Computed values

| Formula | Symmetry | Case | Functional | Remark | Result |
|---|---|---|---|---|---|
| NbWMoC3 | P3m1, No. 156 | point defect N_C (next to 3 Mo and 3 Nb), site fraction 1/12 | DFT-PBE | - | substitutional energy -1.70 eV |
| InAlTe3 | R-3, No. 148 | (0001)-oriented surface, 13.0 Å thin film | DFT-PBEsol | doubtful | density of states within about 0.2 eV of the Fermi energy 0.126 states/eV per atom |